CdLiKTe₂ (I4̄m2, #119), on the lattice of KLiMgTe2 by HSE06 hybrid DFT -> computed energy band gap 2.20 eV
RuV₂ (I4/mmm, #139) by DFT-LDA -> computed energy band gap 0.00 eV
Li₆SbO₅I (F4̄3m, #216), on the lattice of Li6PO5I by HSE06 hybrid DFT -> computed energy band gap 4.05 eV
ordered ZnS₀.₅Se₀.₅ (P3m1, #156), at 2 GPa by DD-r2SCANH -> computed energy band gap 3.16 eV
Ba6S5 (C2/m) by optB88-vdW -> computed energy band gap 0.00 eV
Rb2HgSe (Fm-3m) by r2SCAN meta-GGA -> computed energy band gap 2.31 eV
Ti₂N₂O (I4/mmm, #139) by LDA (VWN) -> computed energy band gap 0.53 eV
barium disilicide (BaSi₂) (P4₃32, #212), +1% biaxial strain in the (111) plane by HISS -> computed energy band gap 0.51 eV [experiment: unstrained BaSi2 (orthorhombic BaSi2 type, Pnma): band gap = 1.3 eV (300 K, indirect)]
HgIn₄SeTe₂ (P2/m, #10), at 2 GPa by HSE06 hybrid DFT -> computed energy band gap 0.00 eV
AlScCs₂Te₄ (C2, #5) by DD-RSH-CAM -> computed energy band gap 3.62 eV
Zn₂Au₂Ba₃As₄ (P3̄m1, #164), +1.5% uniaxial strain along [1-100] by BEEF-vdW -> computed energy band gap 0.00 eV
Cd₂ZnMgTe₄ (Cm, #8) by revPBE0 -> computed energy band gap 2.60 eV
NaKTeBr₆ (P312, #149) by B3PW91 -> computed energy band gap 3.70 eV
HfTiNb8 (Cmmm) by HSE06 hybrid DFT -> computed energy band gap 0.00 eV
NaBHfO4 (I-4) by PBEsol+SOC -> computed energy band gap 4.10 eV
VZr₃O (Pm3̄m, #221) by HSE06 hybrid DFT -> computed energy band gap 0.00 eV